First-principles data

Within HSE06 hybrid DFT, interstitial H near the interface of SiO2 on Si0.5Ge0.5(001) strained to Si (8.6 Å into the Si0.5Ge0.5 from interface 1, bonded to 1 Ge + 1 Si at charge +1, bonded to 1 Si at charge -1) (remark: one site in one model; shallow levels aren't counted; includes a wider rearrangement of the stack) is found to have a stable defect charge at E_F − E_V = 0, with E_V that of Si0.5Ge0.5 of 1 e and a stable charge state for the Fermi level at the Si0.5Ge0.5 conduction band minimum of -1 e.